DFT results

yttrium scandium aluminum garnet (space group Ia-3d), r2SCAN-optimized structure; HSE; computed lowest direct bandgap 6.11 eV; vs measured: band gap = 6.0 eV (garnet, 298 K)
AlB2-type TiB2 (space group P6/mmm); r2SCAN+rVV10; lattice parameter a 3.023 Å; c 3.215 Å; vs measured: a = 3.026, c = 3.213 Å (AlB2 type (C32), X-ray diffraction)
diamond-cubic germanium (space group Fd-3m); GGA-PBEsol; longitudinal sound velocity 5.00 km/s; speed of sound (shear) 3.03 km/s; ΘD 349 K; vs measured: longitudinal speed of sound = 5.295 km/s (cubic, 0 K), transverse speed of sound = 3.18 km/s (298 K, quasi-isotropic), Debye temperature = 378 K (diamond cubic, calorimetric, from low-temperature heat capacity)
Heusler AlNbNi2; GGA-PBEsol; volume per atom 13 A^3/atom